{"compound": "Ba1 Gd2 Te3", "space_group": "C2/m", "method": "DFT (PBEsol)", "formation energy from the elements [eV/atom]": -1.57}
{"compound": "Ge1 In2 S4", "space_group": "C2/m", "method": "RPA@r2SCAN", "formation energy from the elements [eV/atom]": -0.60}
{"compound": "ordered Sn0.5Si0.5C", "space_group": "Pmm2", "method": "DFT (PBEsol)", "formation energy from the elements [eV/atom]": 0.70}
{"compound": "Ga2 Mg1 O6 Si1", "space_group": "P-6m2", "method": "DFT (PBEsol)", "remark": "doubtful: it includes the strain energy of another functional's geometry", "formation energy from the elements [eV/atom]": -2.01}
{"compound": "Mn3 Se4", "space_group": "P63/m", "system": "spins ferromagnetic", "method": "SCAN", "remark": "doubtful: it includes the strain energy of another functional's geometry", "formation energy from the elements [eV/atom]": -0.68}
{"compound": "Co4 Ni1 Rh1 Ru2", "space_group": "P4/mmm", "method": "rVV10", "remark": "doubtful", "formation energy from the elements [eV/atom]": 0.14}
{"compound": "ordered In0.625Ga0.375P", "space_group": "C2/m", "method": "DFT-LDA", "remark": "doubtful: it includes the strain energy of another functional's geometry", "formation energy from the elements [eV/atom]": -0.03}
{"compound": "Ag3 Cd1", "space_group": "Pm-3m", "method": "DFT (PBEsol)", "formation energy from the elements [eV/atom]": -0.06}
{"compound": "Fe2S3", "space_group": "C2/m", "method": "PET-OMat-S (machine-learned potential)", "formation energy from the elements [eV/atom]": -0.27}
{"compound": "Hg1 In4 P4 Te1", "space_group": "R3m", "method": "r2SCAN meta-GGA", "formation energy from the elements [eV/atom]": -0.31}
{"compound": "Ba1 Cu1 Lu1 S3", "space_group": "Cmcm", "method": "DFT (PBEsol)", "formation energy from the elements [eV/atom]": -1.76}
{"compound": "As6 Ga7 Sb1", "space_group": "R3m", "method": "r2SCAN meta-GGA", "formation energy from the elements [eV/atom]": -0.40}
{"compound": "La4PTe2O", "space_group": "P2/m", "method": "DFT (PBEsol)", "formation energy from the elements [eV/atom]": -1.84}
{"compound": "Ag1 Pt2 Sc1", "space_group": "P4/mmm", "method": "PET-MAD-S 1.6 (machine-learned potential)", "formation energy from the elements [eV/atom]": -0.85}
{"compound": "Al1 Ge1 O6 Ta1", "space_group": "P42nm", "method": "DFT (PBEsol)", "formation energy from the elements [eV/atom]": -2.58}
{"compound": "Cd1 Ce1 Cu2", "space_group": "P63/mmc", "method": "MACE-MPA-0 (machine-learned potential)", "formation energy from the elements [eV/atom]": -0.14}
{"compound": "Mg1 Pb2 S5 Sn2", "space_group": "R-3m", "method": "PET-OMat-S (machine-learned potential)", "formation energy from the elements [eV/atom]": -0.64}
{"compound": "BaGa2GeO6", "space_group": "R-3", "method": "SCAN+rVV10", "formation energy from the elements [eV/atom]": -2.33}
{"compound": "Cd3Zn4SSe6", "space_group": "Cm", "method": "PET-MAD-S 1.6 (machine-learned potential)", "formation energy from the elements [eV/atom]": -0.82}
{"compound": "S3 Se3 Ti2 V1", "space_group": "Cm", "method": "r2SCAN+D3(BJ)", "remark": "doubtful: it includes the strain energy of another functional's geometry", "formation energy from the elements [eV/atom]": -1.15}
{"compound": "As2 Ca1 Mn2", "space_group": "P4/nmm", "method": "SevenNet-0 (machine-learned potential)", "remark": "not the ground state", "formation energy from the elements [eV/atom]": -0.47}
{"compound": "Cl1 F2 Na1 Sn1", "space_group": "P21/m", "method": "DFT (PBEsol)", "formation energy from the elements [eV/atom]": -2.11}
{"compound": "Fe1 Hf4 Zn3", "space_group": "P4/mmm", "system": "spins ferromagnetic", "method": "DFT (PBEsol)", "formation energy from the elements [eV/atom]": -0.25}
{"compound": "Co1 Ru1 Si2 Zr1", "space_group": "F222", "method": "r2SCAN+rVV10", "remark": "doubtful: it includes the strain energy of another functional's geometry", "formation energy from the elements [eV/atom]": -0.79}